Formula & Space group & Case & Method & Remark & Result & experimental value \\
\hline
(001)-oriented CuMn$_3$F$_8$ surface & C2/m & different surface termination & r2SCAN+U & may be polar & specific surface energy 0.49 J m-2 & - \\
Ba$_3$SrZr$_2$Re$_2$O$_{12}$ & Pn$\bar{3}$m & - & r²SCAN & - & heat of formation -2.96 eV/atom & - \\
In$_{23}$C$_{40}$F$_{37}$ & P1 & spin-unpolarized & r2SCAN+rVV10 & - & atomic volume 14.5 A^3/atom & - \\
SiO2 & I-42d & - & r²SCAN & - & crystallographic density D$_x$ 2.24 g/cc; ΔE vs. competing phases 6 meV per atom; E$_{coh}$ 6.44 eV/atom & SiO2 (phase not stated): cohesive energy 1857 kJ/mol, or 6.416 eV per atom (atomisation enthalpy); SiO2 (α-tridymite): density 2.26 g/cm³ \\
Y$_3$CuO$_5$ & C2/m & - & r²SCAN & - & atomic volume 14.6 A^3/atom & - \\
V2As2O7 & I41md & - & r2SCAN+U & - & crystallographic density D$_x$ 3.72 g/cc; ΔE vs. competing phases 169 meV per atom & - \\
ZnPtS$_2$ & R$\bar{3}$ & - & r2SCAN+rVV10 & - & net magnetization 0.00 μB per atom & - \\
sinhalite (MgAlBO$_4$) & - & (011) surface & r2SCAN+rVV10 & - & specific surface energy 1.77 J m-2 & - \\